First-principles data

crystal	system	method	remark	energy relative to the bulk rutile (P42/mnm) phase and free H2O at 0 K [meV per cation]
unsupported 10-cation-layer slab model of the rutile (P42/mnm) TiO2 (001) surface	2 by 2 cell, each surface having taken up 2 H2O for every 84 Å²	r²SCAN on r²SCAN+rVV10 geometries	not checked against measurements; these methods wrongly put other TiO2 phases below rutile	243.2